{"compound": "blue gold (AuIn2)", "system": "Mg_{Au}, 1-in-8 replacement", "method": "r²SCAN+SOC", "remark": "doubtful", "substitution energy E_sub [eV]": 1.37}
{"compound": "squaric acid (C2HO2)", "system": "Br_{O} (site 4 of 4), 1-in-16 replacement", "method": "rev-vdW-DF2", "substitution energy E_sub [eV]": 3.94}
{"compound": "orthorhombic Sr4Fe4O11", "space_group": "Cmmm", "system": "Cl_{O} (site 2 of 3), 1-in-22 replacement", "method": "PBEsol", "remark": "not the ground state", "substitution energy E_sub [eV]": 2.47}
{"compound": "orthorhombic In2Al2PAs3", "space_group": "Amm2", "system": "Sn_{As} (site 1 of 2), 1-in-12 replacement", "method": "HSE06", "remark": "doubtful: it includes the strain energy of another functional's geometry", "substitution energy E_sub [eV]": 2.29}
{"compound": "fluorite-type PtAl2", "space_group": "Fm-3m", "system": "Sn substituting for Pt, 1 in 16", "method": "HSE06", "remark": "doubtful", "substitution energy E_sub [eV]": 2.88}
{"compound": "B2 CoGa", "system": "Sn_{Co}, 1-in-16 replacement", "method": "r2SCAN", "substitution energy E_sub [eV]": 2.66}
{"compound": "orthorhombic CuInCrS4", "space_group": "Imma", "system": "Ag_{Cu}, 1-in-4 replacement", "method": "r2SCAN", "substitution energy E_sub [eV]": 0.51}
{"compound": "trigonal ordered Cd0.5Hg0.5Te", "space_group": "P3_121", "system": "In_{Hg}, 1-in-9 replacement", "method": "PET-OMat-S+D3(BJ) (machine-learned potential)", "substitution energy E_sub [eV]": -0.21}
{"compound": "rhombohedral ZrMoN2", "space_group": "R-3", "system": "Sc_{Zr} (site 2 of 2), 1-in-12 replacement", "method": "r2SCAN", "substitution energy E_sub [eV]": -0.26}
{"compound": "monoclinic Ba2Ag5BiS6", "space_group": "C2/m", "system": "P_{S} (next to 1 Ag, 3 Ba and 2 Bi), 1-in-18 replacement", "method": "PBEsol", "substitution energy E_sub [eV]": 1.98}
{"compound": "trigonal RbKNaSb", "space_group": "P-3m1", "system": "Bi_{Sb}, 1-in-8 replacement", "method": "PBEsol", "substitution energy E_sub [eV]": 0.15}
{"compound": "trigonal MgHg2Zn3Te6", "space_group": "P3m1", "system": "Cd_{Hg} (site 2 of 2), 1-in-8 replacement", "method": "optB88-vdW", "remark": "doubtful: it includes the strain energy of another functional's geometry", "substitution energy E_sub [eV]": -0.72}
{"compound": "1T-TiTe2", "space_group": "P-3m1", "system": "Ta substituting for Ti, 1 in 9", "method": "r2SCAN", "remark": "doubtful: it includes the strain energy of another functional's geometry", "substitution energy E_sub [eV]": 1.30}
{"compound": "triclinic In7As6Sb", "space_group": "P1", "system": "S_{As} (site 5 of 6), 1-in-12 replacement", "method": "HSE06", "remark": "doubtful", "substitution energy E_sub [eV]": 0.22}
{"compound": "trigonal HfPt2S3Se3", "space_group": "P3m1", "system": "Bi_{Se} (site 2 of 3), 1-in-12 replacement", "method": "rVV10", "substitution energy E_sub [eV]": 2.41}
{"compound": "tetragonal CuHg2GaSe4", "space_group": "I-42m", "system": "Na_{Hg}, 1-in-8 replacement", "method": "MACE-MPA-0 (machine-learned potential)", "substitution energy E_sub [eV]": -1.47}
{"compound": "orthorhombic Sr2SiO4", "space_group": "Fddd", "system": "Sn_{Si}, 1-in-6 replacement", "method": "PBEsol", "substitution energy E_sub [eV]": 5.06}
{"compound": "D022 NbPd3", "space_group": "I4/mmm", "system": "Ru_{Pd} (site 2 of 2), 1-in-27 replacement", "method": "r²SCAN+rVV10", "substitution energy E_sub [eV]": 0.71}
{"compound": "LN-type ZnTiO3", "system": "Pt_{Zn}, 1-in-8 replacement", "method": "TM", "remark": "doubtful: it includes the strain energy of another functional's geometry", "substitution energy E_sub [eV]": 4.24}
{"compound": "monoclinic FePd3", "space_group": "C2/m", "system": "Ag_{Pd} (site 3 of 3), 1-in-24 replacement", "method": "r2SCAN", "substitution energy E_sub [eV]": 0.42}
{"compound": "Pd2Ag7", "space_group": "P-62m", "system": "Cd substituting for Ag (13-fold site), 1 in 21", "method": "PBEsol", "remark": "doubtful", "substitution energy E_sub [eV]": -0.51}
{"compound": "Sc6InGa", "space_group": "P4/mmm", "system": "Sn substituting for Ga, 1 in 4", "method": "r²SCAN+SOC", "substitution energy E_sub [eV]": -0.41}
{"compound": "ullmannite-type IrSbS", "system": "P_{S}, 1-in-8 replacement", "method": "r2SCAN", "substitution energy E_sub [eV]": 0.81}
{"compound": "Cr4CoGaS8", "space_group": "F-43m", "system": "Bi substituting for S (next to 1 Co and 3 Cr), 1 in 32", "method": "PBEsol", "substitution energy E_sub [eV]": 2.27}
{"compound": "trigonal InAl2As2Sb", "space_group": "P3m1", "system": "Se_{As} (site 3 of 4), 1-in-12 replacement", "method": "PET-OMat-S+D3(BJ) (machine-learned potential)", "substitution energy E_sub [eV]": 0.21}
{"compound": "α-Zn3P2", "space_group": "P4_2/nmc", "system": "W_{Zn} (site 1 of 3), 1-in-24 replacement", "method": "vdW-DF-cx", "remark": "doubtful: it includes the strain energy of another functional's geometry", "substitution energy E_sub [eV]": 2.24}
{"compound": "rhombohedral ZnSb2Te", "space_group": "R3m", "system": "I_{Te}, 1-in-7 replacement", "method": "MACE-MPA-0+D3(BJ) (machine-learned potential)", "substitution energy E_sub [eV]": -0.62}
{"compound": "rhombohedral Cr2AlC", "space_group": "R3m", "system": "Ti_{Cr} (site 2 of 2), 1-in-14 replacement", "method": "HSE06", "substitution energy E_sub [eV]": -2.10}
{"compound": "tetragonal Fe3Al4", "space_group": "I4/mmm", "system": "Zn_{Fe} (9-fold site), 1-in-15 replacement", "method": "r2SCAN", "remark": "doubtful: it includes the strain energy of another functional's geometry", "substitution energy E_sub [eV]": -0.49}
{"compound": "Nb3N", "space_group": "Pnma", "system": "Zr substituting for Nb (14-fold site), 1 in 24", "method": "N12", "remark": "doubtful: it includes the strain energy of another functional's geometry", "substitution energy E_sub [eV]": -0.28}
{"compound": "orthorhombic Mg3Zr2Ga3", "space_group": "Pmmm", "system": "Li_{Mg} (site 1 of 3), 1-in-12 replacement", "method": "HSE06", "substitution energy E_sub [eV]": -0.04}
{"compound": "LiNiH3", "space_group": "Pm-3m", "system": "N substituting for H, 1 in 24", "method": "r2SCAN", "remark": "doubtful", "substitution energy E_sub [eV]": 1.91}